Simulation summary

ordered HgSe$_{0.25}$S$_{0.75}$(230) (space group #31)
functional: r2SCAN+rVV10
remark: perhaps lowered by a distortion
surface energy: 0.27 J/m2

TiAl2 (space group I41/amd), (118) surface
functional: DFT (r2SCAN)
surface energy: 1.76 J/m2

FeNiAl$_{2}$(331) (space group #225)
functional: DFT (r2SCAN)
surface energy: 2.16 J/m2

La2O2(CO3) (space group C2/c), (110) surface
functional: DFT (r2SCAN)
surface energy: 0.88 J/m2

BeGa2SiN4 (space group I-4), (102) surface
functional: DFT (PBEsol)
surface energy: 2.28 J/m2

LiPb$_{3}$SiSe$_{4}$Br$_{3}$(10-10) (space group #147), another cut
functional: DFT (r2SCAN)
surface energy: 0.18 J/m2

Li$_{2}$MgCl$_{4}$(001) (space group #91)
functional: r2SCAN+rVV10
surface energy: 0.35 J/m2

Cr$_{2}$GeC MAX phase(10-12) (space group #194)
functional: DFT (PBEsol)
surface energy: 1.87 J/m2

TmTiGe (space group P4/nmm), (001) surface
functional: DFT (r2SCAN)
surface energy: 0.91 J/m2

Sr$_{2}$MgGeO$_{5}$(411) (space group #46)
functional: DFT (r2SCAN)
remark: may be polar
surface energy: 1.16 J/m2

FeRh$_{3}$(100) (space group #221)
functional: DFT (r2SCAN)
surface energy: 2.51 J/m2

Cs$_{3}$Cu$_{2}$AlSn$_{2}$S$_{8}$(210) (space group #89)
functional: DFT (r2SCAN)
remark: perhaps lowered by a distortion
surface energy: 0.21 J/m2

Ta3B4 (space group Immm), (112) surface
functional: DFT (r2SCAN)
surface energy: 2.75 J/m2

TaPt(111) (space group #51)
functional: DFT (PBEsol)
surface energy: 2.56 J/m2

KCuSnTe2 (space group Pnma), (112) surface
functional: r2SCAN+rVV10
remark: perhaps lowered by a distortion
surface energy: 0.29 J/m2

Mn$_{2}$C(110) (space group #60)
functional: DFT (r2SCAN)
surface energy: 1.97 J/m2

ZrTi7N8 (space group Fm-3m), (100) surface
functional: DFT (r2SCAN)
surface energy: 1.46 J/m2

Ni$_{3}$ZnN(100) (space group #221), no spin
functional: DFT (PBEsol)
surface energy: 1.64 J/m2

Sc$_{5}$AsS$_{6}$(-122) (space group #2)
functional: DFT (r2SCAN)
surface energy: 0.58 J/m2

Ta$_{6}$NiOs(110) (space group #200), no spin
functional: DFT (r2SCAN)
surface energy: 3.21 J/m2

Ho2ScHfRe6Os2 (space group P3m1), (01-11) surface
functional: DFT (PBEsol)
surface energy: 2.82 J/m2

Li$_{2}$CaMgAl$_{2}$N$_{4}$(22-1) (space group #2)
functional: DFT (r2SCAN)
surface energy: 1.20 J/m2

RbSiF$_{5}$(01-12) (space group #164)
functional: r2SCAN+rVV10
surface energy: 0.20 J/m2

ordered Sr$_{0.25}$Ca$_{0.75}$O(021) (space group #65)
functional: DFT (r2SCAN)
surface energy: 0.70 J/m2